Calculated properties

[r2SCAN meta-GGA] Mo segregant at the Ti-terminated Ir(111)/TiN(111) coincidence interface, optimal segregation site, A = 1.02 nm² per solute, coincidence lattice of 16:13 surface meshes, azimuthal rotation 13.9°, TiN strained by 0.8% and 0.8% (remark: an idealized interface, with no sites tried inside the TiN): shortest Mo-Ir distance from the solute = 2.68 Å, Bader charge of the Mo solute = 1.20 e, Hirshfeld magnetic moment of the Mo solute = 0.00 μB, Voronoi volume of the Mo solute = 14.2 Å³